{"formula": "B2SbAs", "sg": "P-4m2", "xc": "PBEsol", "volume [Å³ per atom]": 15.7}
{"formula": "Sc2InGa2N5", "sg": "R3m", "xc": "r2SCAN", "volume [Å³ per atom]": 10.9}
{"formula": "Ir3CuAl4", "sg": "P4/mmm", "xc": "SevenNet-0 (machine-learned potential)", "volume [Å³ per atom]": 13.6}
{"formula": "NaBaZnBi", "sg": "F-43m", "xc": "r2SCAN", "volume [Å³ per atom]": 32.6}
{"formula": "Mg2SnS4", "sg": "Cmc2_1", "xc": "MACE-MPA-0 (machine-learned potential)", "volume [Å³ per atom]": 20.8}
{"formula": "ordered In0.5Ga0.5As0.25Sb0.75", "sg": "R-3m", "case": "-2.25% uniaxial strain along [0001]", "xc": "r2SCAN+SOC", "volume [Å³ per atom]": 24.6}
{"formula": "CoPtSi4", "sg": "P4/mmm", "xc": "PET-OMat-S (machine-learned potential)", "volume [Å³ per atom]": 14.4}
{"formula": "L12 CoNi3", "sg": "Pm-3m", "xc": "EAM (force field)", "volume [Å³ per atom]": 11.0}